DFT results

At the TASK level, an O vacancy with added N near the interface of orthorhombic Hf0.5Zr0.5O2(100) on amorphous SiO2 (0.3 Å into the orthorhombic Hf0.5Zr0.5O2 from interface 1) (remark: one site in one model; a metastable level in HSE06; includes a wider rearrangement of the stack; the same calculation in HSE06 missed its lab check) shows a position of the +3/+2 level above the valence-band top of orthorhombic Hf0.5Zr0.5O2 of 2.21 eV, a position of the +2/+1 level above the valence-band top of orthorhombic Hf0.5Zr0.5O2 of 1.50 eV and a position of the +1/0 level above the valence-band top of orthorhombic Hf0.5Zr0.5O2 of 1.01 eV.